We ran vdW-DF-C09 on tetragonal AgCu (#123) (remark: doubtful: it includes the strain energy of another functional's geometry) and found that its ΔHf is 0.04 eV atom⁻¹.

When ScSb3Se4TeS (Pm) is calculated with r2SCAN+D3(BJ), the ΔHf is -0.67 eV atom⁻¹.

We ran PBEsol on cubic TiNbMo₂ (#225) and found that its ΔHf is -0.10 eV atom⁻¹.

When orthorhombic ZnSiO₃ (#62) is calculated with SevenNet-l3i5 (machine-learned potential), the ΔHf is -1.98 eV atom⁻¹. Experiment gives ZnSiO3 (phase not stated) a formation enthalpy of -306.95 kcal/mol (298 K).

When CsBH4 (F-43m) is calculated with HSE06, the ΔHf is -0.43 eV atom⁻¹. Measurements on CsBH4 (Fm-3m) find a formation enthalpy of -264 kJ/mol (298 K).

We ran PBEsol on tetragonal ScPd₅Ag₂ (#139) and found that its ΔHf is -0.45 eV atom⁻¹.

When orthorhombic BaScAgS₂Se (#63) is calculated with HSE06, the ΔHf is -1.65 eV atom⁻¹.

We ran PBEsol on rhombohedral MgZn₃V₂O₈ (#166) and found that its ΔHf is -2.02 eV atom⁻¹.

When monoclinic Sr₃CaZr₄N₈ (#12) is calculated with r2SCAN-L (remark: doubtful: it includes the strain energy of another functional's geometry), the ΔHf is -1.32 eV atom⁻¹.

We ran rVV10 on a two-dimensional crystal of monoclinic RhTeBr (#11) (1 layer) and found that its ΔHf is -0.44 eV atom⁻¹.

When tetragonal Ta₂NbW₅ (#139) is calculated with r2SCAN, the ΔHf is -0.09 eV atom⁻¹.

When monoclinic MgCdZnO₃ (#12) is calculated with r2SCAN, the ΔHf is -1.86 eV atom⁻¹.

When tetragonal ErAu₄ (#87) is calculated with PBEsol, the ΔHf is -0.56 eV atom⁻¹.

We ran PET-OMAD-S (machine-learned potential) on tetragonal CaPdAgSi₂ (#119) and found that its ΔHf is -0.58 eV atom⁻¹.

When Ca2PdAu (P21/m) is calculated with MS0 (remark: doubtful: it includes the strain energy of another functional's geometry), the ΔHf is -0.75 eV atom⁻¹.

When rhombohedral ZnSnS₃ (#148) is calculated with PBEsol+D3 (remark: doubtful: it includes the strain energy of another functional's geometry), the ΔHf is -0.67 eV atom⁻¹.